Simulation summary

crystal & system & theory & remark & ²H C_Q [MHz] & asymmetry parameter η of the electric field gradient tensor \\
\hline
amorphous In-Ga-Zn oxide (In:Ga:Zn = 2:1:3) & H atom (neighbours Zn at 1.70 Å (which has 3 O), Zn at 1.80 Å (3 O); nearest O at 2.71 and 2.83 Å) at an O vacancy holding one H (charge -1; as H on metal; the missing O was bonded to 2 In and 2 Zn; nearest metals Zn at 1.8 Å, Zn at 1.9 Å, In at 2.4 Å, In at 3.1 Å and Zn at 3.5 Å) & HSE06 on r2SCAN geometries & such values missed their lab check, which had only other elements; a learned potential made the glass; the structure isn't a minimum in HSE06; it may ionize in a larger cell; metals trap two of the electrons, and in HSE06 such forms are almost never as stable as charge +1 & 0.048 & 0.27 \\
In-Ga-Zn oxide (amorphous, 3:1:1 metal atomic ratio) & H atom (of a hydroxyl; nearest O at 0.998 and 1.75 Å; its O has In at 2.18 Å (which has 6 O), In at 2.23 Å (5 O), In at 2.32 Å (5 O)) at interstitial H (charge +1; as a hydroxyl; nearest metals In at 2.6 Å, Ga at 2.7 Å, In at 2.7 Å, In at 2.9 Å and In at 3.0 Å) & DFT (r2SCAN) & such values missed their lab check, which had only other elements; a learned potential made the glass & 0.201 & 0.04 \\
amorphous InZnO_x (In/Zn = 5/1) & H atom (neighbours Zn at 1.64 Å (which has 2 O), In at 1.91 Å (6 O); nearest O at 2.35 and 2.39 Å) at an O vacancy with one H 2.3 Å away (charge -1; as H on metal; the missing O was bonded to 1 In and 2 Zn; the metals nearest to the vacant site are Zn at 1.5 Å, Zn at 1.6 Å, In at 1.8 Å, In at 3.0 Å and In at 3.7 Å) & HSE06 on r2SCAN geometries & such values missed their lab check, which had only other elements; a learned potential made the glass; it may ionize in a larger cell; metals trap two of the electrons, and in HSE06 such forms are almost never as stable as charge +1 & 0.069 & 0.34 \\
amorphous Ga-Zn oxide (Ga:Zn = 1:1) & H atom (of a hydroxyl; nearest O at 0.970 and 2.04 Å; its O has Zn at 1.96 Å (which has 5 O), Zn at 2.08 Å (4 O)) at interstitial H (charge -1; as a hydroxyl; nearest metals Ga at 2.5 Å, Zn at 2.6 Å, Zn at 2.8 Å, Zn at 2.8 Å and Ga at 3.1 Å) & DFT (r2SCAN) & such values missed their lab check, which had only other elements; a learned potential made the glass; metals trap two of the electrons; includes a lasting rearrangement of the glass & 0.278 & 0.08 \\
In-Ga-Zn oxide (amorphous, 2:3:1 metal atomic ratio) & H atom (neighbours In at 1.82 Å (which has 4 O), Ga at 1.85 Å (4 O); nearest O at 2.43 and 2.45 Å) at interstitial H (charge -1; as H on metal; nearest metals In at 1.8 Å, Ga at 1.9 Å, In at 2.5 Å, Zn at 2.6 Å and In at 3.2 Å) & DFT (r2SCAN) & such values missed their lab check, which had only other elements; a learned potential made the glass; usually not the lowest form at this charge & 0.056 & 0.45 \\
Ga₂O₃ (amorphous) & H atom (neighbours Ga at 1.57 Å (which has 3 O), Ga at 1.85 Å (4 O); nearest O at 2.28 and 2.29 Å) at interstitial H (charge -1; as H on metal; nearest metals Ga at 1.6 Å, Ga at 1.8 Å, Ga at 2.8 Å, Ga at 2.8 Å and Ga at 3.0 Å) & LAK on r2SCAN geometries & such values missed their lab check, which had only other elements; a learned potential made the glass; usually not the lowest form at this charge; includes a lasting rearrangement of the glass & 0.093 & 0.22 \\
amorphous InGaO_x (In/Ga = 1/2) & H atom (of a hydroxyl; nearest O at 0.995 and 1.69 Å; its O has Ga at 1.97 Å (which has 4 O), In at 2.21 Å (6 O), In at 2.42 Å (6 O)) at interstitial H (charge +1; as a hydroxyl; nearest metals Ga at 2.3 Å, In at 2.6 Å, In at 2.6 Å, Ga at 2.7 Å and Ga at 2.7 Å) & LAK on r2SCAN geometries & such values missed their lab check, which had only other elements; a learned potential made the glass & 0.198 & 0.04 \\
amorphous InGaO_x (In/Ga = 2/1) & H atom (neighbours Ga at 1.65 Å (which has 3 O), In at 2.11 Å (5 O); nearest O at 2.69 and 2.76 Å) at an O vacancy holding one H (charge +1; as H on metal; the missing O was bonded to 2 In and 1 Ga; nearest metals Ga at 1.9 Å, In at 2.1 Å, In at 2.7 Å, In at 3.3 Å and In at 3.5 Å) & DFT (r2SCAN) & such values missed their lab check, which had only other elements; a learned potential made the glass & 0.065 & 0.18 \\
In-Ga-Zn oxide (amorphous, 2:1:1 metal atomic ratio) & H atom (of a hydroxyl; nearest O at 0.981 and 2.02 Å; its O has Zn at 2.02 Å (which has 5 O), In at 2.19 Å (6 O), In at 2.56 Å (5 O); H at 2.29 Å) at two interstitial H from a split H2 (charge 0; as one H on metal and a hydroxyl; the metals nearest to either H are In at 1.7 Å, Zn at 2.5 Å, Ga at 2.6 Å, In at 2.6 Å and Ga at 3.0 Å) & DFT (r2SCAN) & such values missed their lab check, which had only other elements; a learned potential made the glass; the structure isn't a minimum in HSE06 & 0.250 & 0.06 \\
amorphous InZnO_x (In/Zn = 1/3) & H atom (neighbours Zn at 1.84 Å (which has 3 O), In at 1.87 Å (4 O), Zn at 2.20 Å (4 O); nearest O at 2.56 and 2.62 Å) at an O vacancy holding one H (charge +1; as H on metal; the missing O was bonded to 1 In and 3 Zn; nearest metals In at 1.8 Å, Zn at 2.1 Å, Zn at 2.2 Å, Zn at 2.2 Å and In at 3.3 Å) & LAK on r2SCAN geometries & such values missed their lab check, which had only other elements; a learned potential made the glass & 0.041 & 0.67 \\
amorphous In-Ga-Zn oxide (In:Ga:Zn = 1:4:1) & H atom (neighbours Ga at 1.59 Å (which has 3 O), Ga at 2.14 Å (2 O); nearest O at 2.64 and 2.88 Å) at an O vacancy holding one H (charge -1; as H on metal; the missing O was bonded to 3 Ga; nearest metals Ga at 1.5 Å, Ga at 2.1 Å, Ga at 2.4 Å, Ga at 3.7 Å and Ga at 3.8 Å) & LAK on r2SCAN geometries & such values missed their lab check, which had only other elements; a learned potential made the glass; metals trap two of the electrons, and in HSE06 such forms are almost never as stable as charge +1 & 0.077 & 0.07 \\
amorphous InZnO_x (In/Zn = 2/1) & H atom (neighbours In at 1.81 Å (which has 4 O), In at 2.15 Å (5 O); nearest O at 2.58 and 2.64 Å) at an O vacancy holding one H (charge +1; as H on metal; the missing O was bonded to 3 In; nearest metals In at 2.0 Å, In at 2.3 Å, In at 2.4 Å, In at 3.1 Å and In at 3.2 Å) & DFT (r2SCAN) & such values missed their lab check, which had only other elements; a learned potential made the glass; the structure isn't a minimum in HSE06 & 0.041 & 0.62 \\
In-Ga-Zn oxide (amorphous, 1:3:2 metal atomic ratio) & H atom (of a hydroxyl; nearest O at 1.003 and 1.63 Å; its O has Ga at 1.95 Å (which has 4 O), Zn at 2.00 Å (5 O), Zn at 2.22 Å (4 O)) at interstitial H (charge +1; as a hydroxyl; nearest metals Ga at 2.3 Å, Zn at 2.4 Å, Zn at 2.5 Å, Zn at 2.7 Å and Ga at 2.9 Å) & DFT (r2SCAN) & such values missed their lab check, which had only other elements; a learned potential made the glass; includes a lasting rearrangement of the glass & 0.188 & 0.05 \\
amorphous In-Ga oxide (In:Ga = 1:5) & H atom (of a hydroxyl; nearest O at 0.987 and 1.87 Å; its O has Ga at 2.03 Å (which has 3 O), Ga at 2.05 Å (5 O), Ga at 2.18 Å (5 O)) at interstitial H (charge -1; as a hydroxyl; nearest metals Ga at 2.5 Å, Ga at 2.5 Å, Ga at 2.6 Å, Ga at 2.6 Å and Ga at 3.0 Å) & LAK on r2SCAN geometries & such values missed their lab check, which had only other elements; a learned potential made the glass; metals trap two of the electrons, and in HSE06 such forms are almost never as stable as charge +1 & 0.227 & 0.02 \\
amorphous InZnO_x (In/Zn = 1/5) & H atom (neighbours Zn at 1.66 Å (which has 3 O), Zn at 1.69 Å (3 O); nearest O at 2.61 and 2.67 Å) at an O vacancy holding two H (charge +2; as one H on metal and a hydroxyl; the missing O was bonded to 4 Zn; nearest metals Zn at 1.9 Å, Zn at 2.0 Å, Zn at 2.2 Å, Zn at 2.4 Å and Zn at 2.7 Å) & HSE06 on r2SCAN geometries & such values missed their lab check, which had only other elements; a learned potential made the glass & 0.059 & 0.57 \\
In-Ga-Zn oxide (amorphous, 1:2:1 metal atomic ratio) & H atom (neighbours Zn at 1.78 Å (which has 4 O), In at 1.85 Å (5 O); nearest O at 2.27 and 2.36 Å) at an O vacancy with one H 2.3 Å away (charge -1; as H on metal; the missing O was bonded to 1 In, 2 Ga and 1 Zn; the metals nearest to the vacant site are Ga at 1.6 Å, In at 1.7 Å, Ga at 2.5 Å, Zn at 2.6 Å and In at 3.7 Å) & HSE06 on r2SCAN geometries & such values missed their lab check, which had only other elements; a learned potential made the glass; metals trap two of the electrons, and in HSE06 such forms are almost never as stable as charge +1 & 0.070 & 0.18 \\
In-Ga-Zn oxide (amorphous, 5:1:6 metal atomic ratio) & H atom (neighbours Zn at 1.66 Å (which has 3 O), Zn at 1.71 Å (3 O); nearest O at 2.60 and 2.64 Å) at an O vacancy holding one H (charge -1; as H on metal; the missing O was bonded to 1 In, 1 Ga and 2 Zn; nearest metals Ga at 1.5 Å, Zn at 1.9 Å, In at 2.0 Å, Zn at 2.7 Å and Zn at 2.8 Å) & LAK on r2SCAN geometries & such values missed their lab check, which had only other elements; a learned potential made the glass; it may ionize in a larger cell; metals trap two of the electrons, and in HSE06 such forms are almost never as stable as charge +1 & 0.067 & 0.40 \\
amorphous GaZnO_x (Ga/Zn = 2/1) & H atom (of a hydroxyl; nearest O at 1.000 and 1.60 Å; its O has Ga at 1.90 Å (which has 4 O), Zn at 2.11 Å (5 O), Zn at 2.14 Å (5 O)) at interstitial H (charge +1; as a hydroxyl; nearest metals Ga at 2.3 Å, Zn at 2.4 Å, Ga at 2.5 Å, Ga at 2.5 Å and Zn at 2.6 Å) & DFT (r2SCAN) & such values missed their lab check, which had only other elements; a learned potential made the glass & 0.187 & 0.13 \\
amorphous Ga-Zn oxide (Ga:Zn = 1:5) & H atom (neighbours Zn at 1.63 Å (which has 3 O), Zn at 1.77 Å (4 O); nearest O at 2.57 and 2.66 Å) at an O vacancy holding two H (charge 0; as two H on metals; the missing O was bonded to 4 Zn; nearest metals Zn at 2.0 Å, Zn at 2.1 Å, Zn at 2.4 Å, Zn at 2.8 Å and Zn at 2.9 Å) & LAK on r2SCAN geometries & such values missed their lab check, which had only other elements; a learned potential made the glass; includes a lasting rearrangement of the glass; the sign means little, as η is near 1 & 0.046 & 0.88 \\
In-Ga-Zn oxide (amorphous, 1:3:6 metal atomic ratio) & H atom (neighbours In at 1.78 Å (which has 4 O); nearest O at 2.46 and 2.57 Å) at an O vacancy holding one H (charge -1; as H on metal; the missing O was bonded to 1 In, 1 Ga and 2 Zn; nearest metals Zn at 1.5 Å, Ga at 1.7 Å, Zn at 2.0 Å, In at 2.6 Å and Ga at 3.5 Å) & DFT (r2SCAN) & such values missed their lab check, which had only other elements; a learned potential made the glass; metals trap two of the electrons, and in HSE06 such forms are almost never as stable as charge +1 & 0.053 & 0.20 \\
In-Ga-Zn oxide (amorphous, 1:1:4 metal atomic ratio) & H atom (neighbours In at 1.85 Å (which has 5 O), Zn at 1.87 Å (3 O); nearest O at 2.56 and 2.57 Å) at an O vacancy holding one H (charge -1; as H on metal; the missing O was bonded to 1 In and 2 Zn; nearest metals Zn at 1.6 Å, Zn at 1.8 Å, In at 1.8 Å, Zn at 2.8 Å and In at 2.9 Å) & DFT (r2SCAN) & such values missed their lab check, which had only other elements; a learned potential made the glass; metals trap two of the electrons, and in HSE06 such forms are almost never as stable as charge +1 & 0.036 & 0.65 \\
amorphous In-Zn oxide (In:Zn = 1:1) & H atom (of a hydroxyl; nearest O at 1.009 and 1.64 Å; its O has In at 2.11 Å (which has 5 O), In at 2.28 Å (5 O), In at 2.36 Å (5 O)) at an O vacancy holding two H (charge +2; as one H on metal and a hydroxyl; the missing O was bonded to 3 In; nearest metals In at 1.9 Å, In at 2.3 Å, In at 2.7 Å, Zn at 3.3 Å and Zn at 3.4 Å) & DFT (r2SCAN) & such values missed their lab check, which had only other elements; a learned potential made the glass; includes a lasting rearrangement of the glass & 0.179 & 0.11 \\
amorphous GaZnO_x (Ga/Zn = 5/1) & H atom (neighbours Ga at 1.66 Å (which has 4 O), Ga at 1.87 Å (4 O); nearest O at 2.24 and 2.35 Å) at interstitial H (charge -1; as H on metal; nearest metals Ga at 1.7 Å, Ga at 1.9 Å, Ga at 2.7 Å, Ga at 3.3 Å and Ga at 3.4 Å) & DFT (r2SCAN) & such values missed their lab check, which had only other elements; a learned potential made the glass; usually not the lowest form at this charge & 0.048 & 0.63 \\